First-principles data

Task: estimate the LAK on r2SCAN geometries result for an O atom (bonded to 3 In and 1 Zn at 2.01 to 2.25 Å) in amorphous In-Ga-Zn-O (In:Ga:Zn = 2:1:3) (sample 4, generated by quenching, no defect introduced) (remark: such values missed their lab check; a learned potential made the glass).
Answer: ¹⁷O QCC (C_Q) -2.87 MHz

Task: estimate the HSE06 on r2SCAN geometries result for an O atom (bonded to 1 Ga and 3 Zn; 4.00 Å from the defect) at interstitial H (charge -1; as H on metal; nearest metals Zn at 1.7 Å, Zn at 1.7 Å, Zn at 2.2 Å, Zn at 2.8 Å and Zn at 3.4 Å) in amorphous Ga-Zn oxide (Ga:Zn = 1:5) (remark: such values missed their lab check; a learned potential made the glass; usually not the lowest form at this charge).
Answer: ¹⁷O QCC (C_Q) 1.71 MHz

Q: What does r2SCAN meta-GGA give for an O atom (bonded to 1 In and 3 Zn; 2.99 Å from the defect) at an O vacancy holding one H (charge -1; as H on metal; the missing O was bonded to 1 In and 3 Zn; nearest metals Zn at 1.7 Å, Zn at 1.9 Å, In at 2.1 Å, Zn at 2.6 Å and Zn at 2.9 Å) in amorphous In-Zn-O with In:Zn = 1:5 (remark: such values missed their lab check; a learned potential made the glass; it may ionize in a larger cell; metals trap two of the electrons, and in HSE06 such forms are almost never as stable as charge +1)?
A: The ¹⁷O QCC (C_Q) is 2.72 MHz and the quadrupolar asymmetry is 0.18.

Q: What does r2SCAN with semicore states give for an O atom (bonded to 1 In and 2 Ga at 1.80 to 2.23 Å) in amorphous In-Ga-O with In:Ga = 1:5 (sample 4, generated by quenching, no defect introduced) (remark: such values missed their lab check; a learned potential made the glass)?
A: The ¹⁷O QCC (C_Q) is 5.09 MHz.